Ru2CaSi2 (I4/mmm, #139) by r2SCAN => mass per unit volume 5.88 g/cm³, energy above the convex hull of competing phases -90 meV atom⁻¹, crystal binding energy relative to isolated atoms 5.59 eV/atom, total density of states (TDOS) at EF 0.29 per eV per atom
RbDy2CuSe4 (Cmcm) by r2SCAN => mass per unit volume 6.25 g/cm³, energy above the convex hull of competing phases -21 meV atom⁻¹
PdAsP (Cc, #9) by r2SCAN => mass per unit volume 6.38 g/cm³, energy above the convex hull of competing phases 28 meV atom⁻¹, crystal binding energy relative to isolated atoms 3.84 eV/atom
Al2InRbTe5 (Cm, #8) by r²SCAN+rVV10 => mass per unit volume 4.62 g/cm³, crystal binding energy relative to isolated atoms 3.27 eV/atom